r2SCAN on r2SCAN+rVV10 geometries predicts that a surface Al atom (bonded to 3 O, and to C of the adsorbate; 0.4 Å above the adsorbate-free surface's top heavy atom) beside intact adsorbed ZnEt2 on pristine α-Al2O3(0001) (adsorbed at an areal density of 0.73/nm²) (remark: at best metastable, as a reacted form is lower) has a Bader charge on Al in the ground state of 2.46 e and a Bader charge on Al in the core-hole state, including the charge of the hole of 2.83 e.